Simulation summary

| Compound | Space group | Case | Functional | Remark | Result |
|---|---|---|---|---|---|
| yttrium germanide (Y4Ge3) | I-43d | - | DFT-r2SCAN | - | mass per unit volume 5.50 g/cm3; E_compound − E_competing phases -33 meV per atom; energy of cohesion 5.03 eV atom⁻¹; DOS at the Fermi level 0.05 per eV per atom |
| lithium calcium iron nitride (LiCa2FeN2) | P42/mnm | temperature: 300, mass of: Li, mass: 100.0 | Boltzmann equation in the hybrid HSE06, with Li's mass set to 100 | without scattering by spins | average κL at 300 K (HSE06 BTE, one element's mass modified) 5.59 W/mK; maximum directional κ_lat at T = 300 K from the phonon BTE with HSE06 force constants and an artificial mass for one element 5.84 W/mK; smallest principal value of the HSE06 BTE lattice thermal conductivity tensor at 300 K with the mass of one element artificially altered 5.08 W/mK; ratio of maximum to minimum directional lattice thermal conductivity at 300 K from the Boltzmann transport equation with HSE06 and a modified atomic mass for one element 1.15; average isotopically pure lattice thermal conductivity at 300 K (BTE, HSE06, atomic mass of one element changed) 5.97 W/mK; κ_lat(300 K) along the a axis from the BTE with HSE06 force constants and mass substitution on one element 5.84 W/mK |